Calculated properties

1. MnCo<sub>3</sub> [I4/mmm]: r2SCAN log-log slope of magnetic moment versus volume 0.38, bulk modulus B 186 GPa
2. TaVCo<sub>2</sub> [P4/mmm]: r2SCAN log-log slope of magnetic moment versus volume 0.69, bulk modulus B 208 GPa
3. Ti<sub>4</sub>FeCo<sub>5</sub> [P4/mmm]: r2SCAN log-log slope of magnetic moment versus volume 1.32, bulk modulus B 167 GPa
4. Ba3Sr3Ge4 [Amm2]: r2SCAN log-log slope of magnetic moment versus volume 0.24, bulk modulus B 30.0 GPa
5. Ni2VTe2Se [P21/m]: r2SCAN+rVV10 log-log slope of magnetic moment versus volume 1.77, bulk modulus B 26.2 GPa
6. Y<sub>5</sub>Si<sub>3</sub> [I4/mcm]: r2SCAN log-log slope of magnetic moment versus volume 0.86, bulk modulus B 65.1 GPa
7. Cr7Se8 [C2/m]: r2SCAN log-log slope of magnetic moment versus volume 0.30, bulk modulus B 77.6 GPa
8. LaEuI<sub>4</sub> [C2/c]: r2SCAN+rVV10 log-log slope of magnetic moment versus volume 0.12, bulk modulus B 26.9 GPa
9. MnCoIr<sub>6</sub> [P4/mmm]: r2SCAN log-log slope of magnetic moment versus volume 1.37, bulk modulus B 298 GPa
10. Y<sub>6</sub>Co<sub>2</sub>Al [Immm]: r2SCAN log-log slope of magnetic moment versus volume 3.01, bulk modulus B 52.4 GPa
11. Rb<sub>3</sub>Sr(BO<sub>3</sub>)<sub>2</sub> [P-3m1]: r2SCAN log-log slope of magnetic moment versus volume 0.06, bulk modulus B 31.5 GPa
12. Sc<sub>3</sub>ZrCo<sub>8</sub> [R3m]: r2SCAN log-log slope of magnetic moment versus volume 1.58, bulk modulus B 145 GPa